| formula | space group | theory | result |
|---|---|---|---|
| delafossite CuGaO2 | - | Boltzmann equation in r²SCAN | r2SCAN BTE coherent share of κ_lat at 300 K 0.48 %; lowest directional κL at 300 K (r2SCAN) 23.1 W m⁻¹ K⁻¹; average relative linewidth ⟨Γ/ω⟩ at 300 K from the r2SCAN phonon Boltzmann equation 1.71 % |
| CaGeO3 | P-1 | Boltzmann equation in r²SCAN | r2SCAN BTE coherent share of κ_lat at 300 K 23.04 %; maximum-to-minimum directional phonon thermal conductivity ratio at 300 K from the r²SCAN functional 1.35; lowest directional κL at 300 K (r2SCAN) 1.84 W m⁻¹ K⁻¹; mean relative phonon linewidth at 300 K (r2SCAN) 2.8 %; lattice thermal conductivity (κxx + κyy + κzz)/3 at 300 K (r2SCAN, BTE) 2.17 W m⁻¹ K⁻¹ |